Computed values

Crystal, Space group, Theory, Result
La3SiN3Se2, R-3, r²SCAN, distance to the next valence band 0.00 eV
TiVAl, P63/mmc, r²SCAN, largest spin moment within a sphere 1.83 μB
Ni2RhPt8, C2/m, r²SCAN, nearest neighbours (Ni–Pt) 2.65 Å; nearest neighbours (Pt–Pt) 2.68 Å; nearest neighbours (Rh–Pt) 2.72 Å
Cs2Ca3Br8, C2/m, r2SCAN+rVV10, electron mass (along b) 0.40 m_e; electron mass (at 6° from the normal to the bc plane) 0.45 m_e; electron mass (at 6° from c) 0.48 m_e
anti-K2NiF4-type K4OBr2, -, r2SCAN+rVV10, nearest neighbours (K–O) 2.54 Å; nearest neighbours (K–Br) 3.29 Å
CaNi2Zn5, Immm, r²SCAN, width of hyperbolic range 0.00 eV; mean interband ε2 from 800 to 2500 nm 44
Tl2Cu2USe4, C2/m, r2SCAN+rVV10, "sizes of spin moments (with spin-orbit coupling, U) 1.86 μB; net spin moment (with spin-orbit coupling) 1.88 μB per formula unit"
BaMg4Au, Pmma, r²SCAN, states at the Fermi level per eV per atom of its element (Ba 5d) 1.27; states at the Fermi level per eV per atom of its element (Au 5d) 0.046
TaNiPdPt, I-4m2, r²SCAN, quadrupole coupling size (Ni) 22.6 MHz; highest NQR line (Ni) 11.3 MHz; field gradient Vzz (Pd) 2.10 ×10²¹ V/m²; field gradient's asymmetry (Pd) 0.00; quadrupole coupling size (Pd) 33.5 MHz; highest NQR line (Pd) 10.1 MHz
Cu2MnI4, P-42m, r2SCAN+U+rVV10, field gradient Vzz (Cu) -0.49 ×10²¹ V/m²; field gradient's asymmetry (Cu) 0.19; quadrupole coupling size (Cu) 2.59 MHz; highest NQR line (Cu) 1.30 MHz; field gradient Vzz (Mn) 0.031 ×10²¹ V/m²; field gradient's asymmetry (Mn) 0.00
BaPbMnSe3, Cmcm, r2SCAN+rVV10, "sizes of spin moments (with spin-orbit coupling, Mn) 4.20 μB"
TaMo6, I4/mmm, r²SCAN, "electrons per atom (filled shells, Ta 5d) 3.9; band centre from the Fermi level (filled shells, Ta 5d) -2.56 eV; electrons per atom (filled shells, Mo 4d) 5.2; band centre from the Fermi level (filled shells, Mo 4d) -2.81 eV"